La7Pt2Te2 (#44), Zr_{La} (3-fold site), 1/21 substitution by r2SCAN+SOC → density of states within about 0.4 eV of the Fermi level 0.990 states/eV per atom